Calculated properties

initially bare tetragonal SrTiO3(001), SrO-ended, after replacing 7.4 O per nm² by S (1.21 nm² cell) was studied in r2SCAN+rVV10 (remark: a rebuilt layer, which a real surface needn't reach; from a provisional projection), where its mean S-Ti ICOHP (added S bonded to 4 Sr and 1 Ti) equals -3.05 eV, its mean S-Ti bond order ICOBI (added S bonded to 4 Sr and 1 Ti) equals 0.70, its mean S-Sr ICOHP (added S bonded to 4 Sr and 1 Ti) equals -1.11 eV and its mean S-Sr bond order ICOBI (added S bonded to 4 Sr and 1 Ti) equals 0.15.